DFT results

[r2SCAN (our DFT code, on VASP's structure)] substitutional Ga on Si site 1 of plane 3, with 4 Si nearest neighbors, in sample 26 of an amorphous Ti0.50Si0.50 contact to Si: segregation energy from the bulk = -1.18 eV, shift of the electron barrier = 0.229 eV
[r2SCAN (our DFT code, relaxing)] a Σ3(112) grain boundary in Mo with O for its roomy atom, in a 2-fold cell: segregation energy per defect = -0.142 eV, excess volume = 0.606 Å
[PET-MAD (a learned potential, unrelaxed)] Al at void site 1 (no neighbors) in the film of an a-Ti0.50(Si,Ge)0.50/Si0.5Ge0.5 contact (sample 17): segregation energy from the bulk = 0.566 eV
[HSE06 + spin-orbit coupling] Sb impurity occupying Si site 1 in atomic plane 1 of an amorphous Ti0.62(Si,Ge)0.38 contact to Si0.5Ge0.5 (sample 3, neighbouring atoms: 3 Ti, 2 Ge and 1 Si): segregation energy from the bulk = -1.48 eV, shift of the electron barrier = -0.0393 eV